Calculated properties

PBE0 predicts that GeSi4C5 (I-4m2) (on the lattice of SnSi4C5) has a calculated smallest direct gap of 3.199 eV.
PET-MAD-S 1.6 (machine-learned potential) predicts that eta2-CuAl (C2/m, No. 12) has an energy relative to the P-1 structure of 0.03 meV/atom.
DFT-r2SCAN gives HfTaSi (Amm2) (+3% uniaxial strain along [010]) a density of states within about 0.2 eV of the Fermi level of 0.675 states/eV per atom.
DFT-r2SCAN predicts that a two-dimensional structure of CdS has an ionization energy of 5.41 eV.
SevenNet-0 (machine-learned potential) predicts that tetragonal BiCdK (P4/nmm, No. 129) (on the lattice of KMgBi) has a lowest optical phonon at the zone centre (negative if imaginary) of 20.69 cm⁻¹.
DFT-r2SCAN gives a two-dimensional structure of ordered HfS₀.₅Se₁.₅ a calculated band gap of 1.15 eV.
DFT (LDA) predicts that trigonal MoZr₂N₃ (P3̄m1, No. 164) has a density of states within about 0.2 eV of the Fermi level of 0.512 states/eV per atom.
DFT-r2SCAN gives monoclinic ordered In₀.₅Al₀.₅N (Cm, No. 8) (+1.2% biaxial strain in the (100) plane) a calculated smallest direct gap of 1.536 eV. Experimentally, In0.5Al0.5N (alloy, wurtzite, P63mc) has an optical gap of 2.56 eV (film, sputtered on sapphire, degenerate n-type 10^20-10^21 cm-3, Burstein-Moss shifted).
DFT-PBE predicts that HP3-SiS₂ (-3% uniaxial strain along [100]) has an energy relative to the unstrained cell of 2.048 meV/atom and a uniaxial stress, positive in tension of -0.953 GPa.
PBE+U gives cubic MnK₆Cl₈ (Fm3̄m, No. 225) a magnetic moment of 0.33 μB per atom.
PET-OMAD-S (machine-learned potential) predicts that CuAu-I Ga₀.₅Al₀.₅As has a volume of 22.8 Å³ per atom.
PBE+D3(BJ) predicts that hexagonal La₂O₃ (+1.5% biaxial strain in the (0001) plane) has an energy relative to the unstrained cell of 5.186 meV/atom and a mean in-plane stress, positive in tension of 3.253 GPa.